First-principles data

Zn5CdS6 (space group #146), neutral sulfur interstitial, 24-atom cell, from the pure elements | BLYP (remark: doubtful: it includes the strain energy of another functional's geometry) | E_f 2.75 eV
Ta3W2N5 (space group Amm2), neutral N vacancy (site 1 of 5), 50-atom cell | HSE06 hybrid DFT | DOS within ~0.4 eV of EF 0.227 states/eV per atom
Al4CoRh2Ir (11-20) surface (space group #166), 4.2 Å film | r2SCAN+rVV10 | DOS within ~0.2 eV of EF 0.530 states/eV per atom | spin polarization near the Fermi level -5.14 % | largest local spin magnetic moment μ_spin 1.714 Bohr magnetons
BaCuBSe3 (space group C2/m), (001) surface, 21.2 Å film | r2SCAN meta-GGA | IP 4.44 eV